First-principles data

With r2SCAN+SOC, we obtain for ScInS2 [P63/mmc] a theoretical E_gap of 0.66 eV.
Calculations on the (100) surface plane of baddeleyite-type HfO2 (10.0 Å thin film) with HSE06 yield a theoretical E_gap of 5.25 eV. In experiments on bulk HfO2 (monoclinic, P21/c), the band gap is 5.8 eV.
Calculations on In3Bi2SbS6 [Cm] with GW (G₀W₀@HSE06) yield a theoretical E_gap of 1.38 eV.
Calculations on the (110) surface of Ga2AsSb [I-42d] (4.2 Å film) with GW (G₀W₀@r2SCAN) yield a theoretical E_gap of 2.60 eV. Experiment gives bulk GaAs0.5Sb0.5 (alloy, F-43m) a band gap of 0.81 eV.
Calculations on the (11-20) surface plane of Co1 Mo1 Ru2 [P-6m2, No. 187] (8.1 Å thin film) with HSE06 yield a theoretical E_gap of 0.00 eV.
Calculations on the (100) surface of Ta4Rh5 [I4/mmm] (4.2 Å film) with HSE06 yield a theoretical E_gap of 0.00 eV.
With MS1, we obtain for the (001) surface plane of Bi1 Rh1 Se1 [P2_13, No. 198] (9.4 Å thin film) (remark: doubtful: the gap is so narrow that the bands may be crossed or inverted) a theoretical E_gap of 0.04 eV.
With r2SCAN, we obtain for the (11-20) surface plane of Ca1 N2 Ta1 [R-3m, No. 166] (9.4 Å thin film) a theoretical E_gap of 0.00 eV.
Calculations on Cd2 Cu1 Ga1 S2 Te2 [C2, No. 5] with HSE06 yield a theoretical E_gap of 1.53 eV.
With HSE06, we obtain for the (100) surface plane of Au3 Pd4 Sc1 [I4/mmm, No. 139] (8.2 Å thin film) a theoretical E_gap of 0.00 eV.
Calculations on the (100) surface plane of Ag3 Ba2 S2 Se2 [I4/mmm, No. 139] (9.5 Å thin film) with r2SCAN yield a theoretical E_gap of 0.00 eV.
With PBEsol, we obtain for a (100)-oriented film of Ag1 Au1 Pd1 (ca. 9 Å thick, in the ordered crystal's own setting) a theoretical E_gap of 0.00 eV.
Calculations on the (001) surface of Ni2PtF8 [C2/m] (8.3 Å film) with HISS (remark: not the ground state) yield a theoretical E_gap of 5.38 eV.
With B3PW91, we obtain for Na1 O12 Sr4 Ta3 [Im-3m, No. 229] a theoretical E_gap of 4.95 eV.
With r2SCAN, we obtain for the (11-20) surface plane of ordered Ga0.75Al0.25P0.25As0.75 [P3m1, No. 156] (9.9 Å thin film) a theoretical E_gap of 1.70 eV.
Calculations on Cu1 F6 K1 Na1 Rb1 [F-43m, No. 216] with LDA+U yield a theoretical E_gap of 1.60 eV.
Calculations on the (100) surface of RbKMgH4 [I4mm] (10.1 Å film) with HSE06 yield a theoretical E_gap of 3.25 eV.
With HSE06@PBE, we obtain for ordered Sn0.2Ge0.8Te [Cm, No. 8] a theoretical E_gap of 0.44 eV.
Calculations on a (001)-oriented film of Ge6 Nb1 Ti2 (film thickness ca. 14 Å, {0001} surface in the underlying hexagonal setting, Zr substitution at the outermost Ti positions) with HISS yield a theoretical E_gap of 0.00 eV.
With HISS, we obtain for the (100) surface plane of Ag2 Au8 Cr1 [P-1, No. 2] (9.8 Å thin film) (remark: not the ground state) a theoretical E_gap of 0.00 eV.
Calculations on the (11-20) surface of Ba4Rh2AuZn [P-6m2] (11.3 Å film) with HISS yield a theoretical E_gap of 0.00 eV.
Calculations on the (010) surface plane of Ti1 V3 [Cmcm, No. 63] (8.6 Å thin film) with LDA yield a theoretical E_gap of 0.00 eV.
With HSE06, we obtain for Ge1 O5 Sn1 Zn1 [C2/c, No. 15] a theoretical E_gap of 3.76 eV.
With r2SCAN+SOC, we obtain for the (110) surface plane of ordered Ta0.5Nb0.5Mo [P4/mmm, No. 123] (9.0 Å thin film) a theoretical E_gap of 0.00 eV.
Calculations on a nanosheet of Cl1 O1 Tl1 [Pmmn, No. 59] (3 monolayers) with HSEsol yield a theoretical E_gap of 2.01 eV.
Calculations on the (101) surface plane of tetragonal NaAlH4 (4.5 Å thin film) with r2SCAN+D3(BJ)-ATM yield a theoretical E_gap of 5.41 eV.
Calculations on a sheet of Sb2S3 [P21/c] (2 layers) with HISS yield a theoretical E_gap of 2.94 eV. In experiments on bulk Sb2S3 (orthorhombic), the band gap is 1.7 eV (0 K, approximate).
Calculations on the (001) surface plane of Cu4 Si2 Y3 [C2/m, No. 12] (15.3 Å thin film) with HISS yield a theoretical E_gap of 0.00 eV.
With HSE06, we obtain for the (100) surface plane of Al1 La1 Pt1 Si2 [I4mm, No. 107] (10.9 Å thin film) a theoretical E_gap of 0.00 eV.
With DSH, we obtain for Al1 Na1 O6 Pb1 Sn1 [R3, No. 146] a theoretical E_gap of 2.81 eV.
Calculations on Ba1 Ge2 Ni1 [R-3m, No. 166] with r2SCAN yield a theoretical E_gap of 0.00 eV.
With HISS, we obtain for the (11-20) surface plane of Se1 Ti1 [P-6m2, No. 187] (6.7 Å thin film) a theoretical E_gap of 0.28 eV.